First-principles data

| Formula | Symmetry | Case | Method | Remark | Ionization energy [eV] |
|---|---|---|---|---|---|
| NiSb2F12(001) | P-1 | F termination above F, F and Sb, from the bulk band edges | HSE06 | - | 11.4 |
| zinc beryllium telluride ZnBeTe2 | Pmn2_1 | (122) slab, Te termination above Zn2Be2Te2, from the bulk band edges | r²SCAN+rVV10 | - | 5.3 |
| Ba3BiN | P63/mmc | (11-20) surface, ending in Ba over BaBiN, from the bulk band edges | HSE06 | - | 2.2 |
| CaB4O7 | Pmn21 | (110) surface, ending in BO over 2 O, from the bulk band edges | r2SCAN | - | 7.2 |
| Pr2O2Te(001) | I4/mmm | half a layer of Te termination above Pr, from the bulk band edges | r2SCAN | 4f levels left out | 6.2 |
| In2TeS2(001) | I4_1md | half a layer of In termination above Te, from the bulk band edges | HSE06 | - | 5.7 |
| V4SiSe4S4(100) | F-43m | 2 Se termination above 2 S, from the bulk band edges | r2SCAN | - | 5.3 |
| calcium arsenide Ca3As2 | P-3m1 | (0001) slab, Ca termination above As, from the bulk band edges | r²SCAN+rVV10 | - | 3.0 |
| strontium tantalum molybdenum oxide Sr2TaMoO6 | I4/m | (110) slab, Sr2O2 termination above O, from the bulk band edges | HSE06 | - | 2.5 |
| scheelite-type SrMoO4(101) | I4_1/a | Sr termination above O, from the bulk band edges | r2SCAN | - | 6.0 |
| YScO2S(100) | P4mm | half a layer of YO termination above ScOS, from the bulk band edges | HSE06 | - | 4.9 |
| Gd2S3-type Y2O3(102) | - | Y termination above O, O, Y and 2 O, from the bulk band edges | HSE06 | - | 5.4 |
| calcium tungsten oxide CaWO4 | I4_1/a | (101) slab, O termination above O, W and O, from the bulk band edges | r2SCAN | - | 9.6 |
| AgBiS2 | R-3m | (10-14) surface, ending in AgBiS2 over AgBiS2, from the bulk band edges | r2SCAN | - | 4.5 |
| barium nickel oxide BaNi4O8 | R-3m | (01-12) slab, O termination above O and 2 Ni, from the bulk band edges | HSE06 | - | 6.8 |
| Ge3TeSe2(10-10) | P3m1 | half a layer of GeSe termination above GeSe, from the bulk band edges | HSE06 | - | 4.8 |
| CuNiF4 | P21/c | (100) surface, ending in F over Ni, from the bulk band edges | HSE06 | - | 8.8 |
| strontium indium tantalum oxide Sr2InTaO6 | P2_1/c | (10-1) slab, O termination above O and O, from the bulk band edges | r2SCAN | - | 6.7 |
| Zr-Pt-Ga-Bi compound Zr2Pt2GaBi | I-42d | (112) slab, GaBi termination above Pt, from the bulk band edges | HSE06 | - | 5.2 |
| NdBi2O4Cl | P4/mmm | (114) surface, ending in BiO2 over NdCl, from the bulk band edges | HSE06 | 4f levels left out | 6.1 |
| barium copper oxide BaCu2O2 | I4_1/amd | (001) slab, half a layer of Ba termination above O, from the bulk band edges | HSE06 | - | 3.9 |
| double perovskite Sr2CuWO6(001) | - | CuWO4 termination above O, from the bulk band edges | r2SCAN | - | 5.7 |
| InSiS3(2-1-15) | P-31m | 3 S (out of In2S6) termination above Si, In2S3 (out of In2S6) and Si, from the bulk band edges | HSE06 | - | 6.7 |
| In8As7P | F-43m | (110) surface, ending in In4As3P over In4As4, from the bulk band edges | r²SCAN+rVV10 | - | 5.1 |
| Ge2SiO6(100) | C2/c | half a layer of Ge2O2 termination above 2 O, from the bulk band edges | r2SCAN | - | 8.0 |
| neodymium iron oxide NdFeO3 | Pnma | (001) slab, 2 O termination above O, from the bulk band edges | HSE06 | 4f levels left out | 6.5 |
| antiferroelectric NaCN(101) | - | CN termination above Na, from the bulk band edges | HSE06 | - | 7.8 |
| olivine-type Ca2SiS4(100) | - | Ca termination above 2 S, from the bulk band edges | HSE06 | - | 7.1 |
| Zn2TeSe(010) | Cm | Zn2TeSe termination above Zn2TeSe, from the bulk band edges | HSE06 | - | 5.8 |
| strontium zinc oxide Sr2ZnO3 | Pnma | (101) slab, Sr termination above 2 O and Sr, from the bulk band edges | r2SCAN | - | 2.7 |
| hafnium titanium oxide HfTiO4 | Cmmm | (010) slab, O termination above HfTiO2, from the bulk band edges | r2SCAN | - | 7.5 |
| rubidium erbium copper sulfide RbEr2Cu3S5 | Cmcm | (130) slab, Cu termination above Rb, from the bulk band edges | HSE06 | 4f levels left out | 4.8 |